- gaseous InH3(PH3)⁺, doublet, in loosely held pieces, cation of: trihydrido(phosphine)indium: ωB97X-D3(BJ) Hirshfeld charge on the In atom 0.56 e, Hirshfeld spin population on the In atom 0.70
- gaseous InMe2Cl, name: chlorodimethylindium: ωB97X-D3(BJ) Hirshfeld charge on the In atom 0.63 e, Hirshfeld charge on each methyl ligand -0.15 e, Hirshfeld charge on the Cl atom -0.33 e